We ran binary-encounter-Bethe (BEB) theory on Hartree-Fock orbitals with an ωB97M-V threshold on gaseous Mg(NEt2)(OH) (name: (diethylamido)(hydroxo)magnesium) (remark: not checked against measurements) and found that its total electron-impact ionization cross section at 8 eV is 0.140 Å², its total electron-impact ionization cross section at 10 eV is 0.630 Å², its total electron-impact ionization cross section at 12 eV is 1.10 Å², its total electron-impact ionization cross section at 15 eV is 2.67 Å², its total electron-impact ionization cross section at 20 eV is 6.34 Å² and its total electron-impact ionization cross section at 30 eV is 11.8 Å².

We ran transition-state theory on r2SCAN+rVV10 on the reaction Hf(NO3)4 → HfN4O12* (with its ring open) at a full inhibitor layer of acetic acid (bound by AcOH → C2H3O2* + ½ H2; 6.7 per nm²) on clean Cu(111) surface (1.48 nm² supercell, gas pressure 10 Pa) (remark: not checked against measurements; an unconfirmed saddle; the inhibitors move aside, over an unknown barrier; with estimated vibrations) and found that its E$_a$(from adsorbed state, 250 °C) in the Arrhenius rate law is 0.65 eV, its lg(A/s⁻¹) for the forward reaction of the adsorbed reactant, T = 250 °C is 13.0, its log k (base 10, k in s⁻¹) for the surface reaction from the adsorbed state at 250 °C is 6.7, its log10 of the reverse rate constant in s⁻¹ at 250 °C is 0.5 and its log10 of the site-normalised forward rate (s⁻¹) at 250 °C, reverse step neglected is -1.9.

When the (11-21)[1-100] symmetric tilt grain boundary in hcp Re is calculated with LAK + Landauer transport (remark: the same calculation in r2SCAN missed its lab check), the specific resistance is 1.05 fΩ m², the ⟨R⟩, average electron reflection probability is 52.8 % and the area-normalized Landauer conductance is 0.5034 ×10¹⁵ S/m².

When cerium-doped ZrO$_2$, monoclinic P21/c polymorph, 12.5% cation-site doping (on a (001) polar-phase template at 0% epitaxial strain, in its own energetically favored orientation, one Zr$_{28}$Ce$_4$O$_{64}$ quasirandom configuration) is calculated with r2SCAN (remark: not checked against measurements), the shortest lattice parameter of the pseudocubic cell is 5.123 Å, the pseudocubic lattice parameter b$_{pc}$, with a$_{pc}$ ≤ b$_{pc}$ ≤ c$_{pc}$ is 5.323 Å and the longest pseudocubic axis is 5.362 Å.

When Sn on Hf's site in monoclinic HfO2 in P21/c (charge -2, atom: O with 2 Hf at 1.98 to 2.07 Å and 1 Sn at 2.16 Å, 2.2 Å from the defect) is calculated with r2SCAN ΔSCF (remark: such values missed their lab check), the ΔE$_B$(O 1s) relative to the same site in the perfect lattice is -0.87 eV, the O 1s BE shift referenced to the mean over O sites in the pristine host is -1.11 eV, the initial-state O 1s binding-energy shift with respect to the corresponding site in the pristine crystal is -0.69 eV and the final-state contribution to the O 1s core-level shift relative to the same site in the perfect crystal is -0.18 eV.

When the gas-phase dissociative electron attachment e⁻ + AsH2Ph → AsH2 + Ph⁻ is calculated with CCSD(T)//ωB97X-D3(BJ) (remark: not checked against measurements), the thermodynamic energy threshold E$_{thr}$ at 0 K is 1.99 eV.

When a Si atom (in a molecule with no bond to the surface; bonded to O and 3 C) of intact adsorbed SiMe3(OEt) on amorphous SiO2 with 4.1 OH per nm² (coverage 0.69 per nm²) is calculated with HSE06 ΔSCF on r2SCAN+rVV10 geometries (remark: not checked against measurements; one small patch, and a learned potential made the glass; the surface is metastable, as it has a lower form), the core-level Si 2p3/2 binding-energy shift (relative to Si bonded to O and 3 C in gaseous SiMe3(OEt)) is -0.14 eV.

We ran r2SCAN+rVV10//rev-vdW-DF2 on CH2CHCHCH2 adsorbed on Ru(0001) (remark: the same calculation in rev-vdW-DF2 missed its lab check) and found that its adsorption energy E$_{ads}$ (negative = bound) is -2.91 eV and its formation energy ΔE$_f$ with respect to gaseous CH$_4$ and H$_2$ is 2.44 eV.